DFT (PBE) predicts that cubic ZrBaO3 in #221 (-2.4% uniaxial strain along [110], other dimensions held) (remark: doubtful) has a hole effective mass (harmonic mean over directions) of 1.237 m0.
DFT (PBE) gives monoclinic TiZnTl2S4 in #12 a hole effective mass (harmonic mean over directions) of 0.570 m0.
DFT (PBEsol) predicts that rhombohedral Sc2Zn3O6 in #160 has a hole effective mass (harmonic mean over directions) of 1.012 m0.
DFT (PBEsol) predicts that monoclinic TaLuO4 in #7 has a hole effective mass (harmonic mean over directions) of 2.453 m0, a shear modulus (VRH average) of 69.89 GPa, a Hill-averaged Young's modulus of 183.2 GPa, a VRH Poisson's ratio of 0.310 and a vL (polycrystal) of 5.132 km/s.
PBE+D3(BJ) gives monoclinic ordered Al1.5Ga0.5O3 in #8 (-1.5% biaxial strain in the (010) plane) (remark: doubtful) a hole effective mass (harmonic mean over directions) of 3.894 m0.
DFT (PBEsol) predicts that orthorhombic SiO2 in #40 has a hole effective mass (harmonic mean over directions) of 4.105 m0.
PBE+D3(BJ) predicts that K3NaTe2O6 in P-3 (-3.6% biaxial strain in the (0001) plane) has a hole effective mass (harmonic mean over directions) of 2.110 m0.
DFT (PBEsol) predicts that K2NiF4-type Ca2SiO4 (-1% biaxial strain in the (110) plane) (remark: doubtful) has a hole effective mass (harmonic mean over directions) of 1.108 m0.
DFT (PBE) predicts that cubic HfGeSi4N8 in #216 has a hole effective mass (harmonic mean over directions) of 1.331 m0.
r2SCAN meta-GGA gives monoclinic GaScYN3 in #6 a hole effective mass (harmonic mean over directions) of 0.593 m0.
PBE+D3(BJ) predicts that monoclinic ordered In2Te2.5S0.5 in #8 (remark: doubtful) has a hole effective mass (harmonic mean over directions) of 0.784 m0.
rSCAN predicts that orthorhombic Sn3SO6 in #63 (at 2 GPa) (remark: doubtful) has a hole effective mass (harmonic mean over directions) of 4.999 m0.